First-principles data

β-InSe
functional: rev-vdW-DF2
lowest optical phonon at the zone centre (negative if imaginary): 10.77 cm⁻¹

rhombohedral In4P3As in No. 166, (10-10)-plane biaxial strain: -1.6%
functional: GGA-PBEsol
lattice constant a: 3.921 Å
lattice constant c: 37.66 Å
density: 6.333 g/cm³
mean distance to the nearest neighbour: 2.714 Å
shortest distance from P to its first shell of neighbours: 2.697 Å
longest distance from P to its first shell of neighbours: 2.777 Å

trigonal Co2Ag2AlBi in No. 156
functional: SevenNet-l3i5 (machine-learned potential)
elastic constant C44: 6.47 GPa

hexagonal HfZr3 in No. 194, (0001)-plane biaxial strain: +1.6%
functional: GGA-PBEsol
strain normal to the (0001) plane: -1.224 %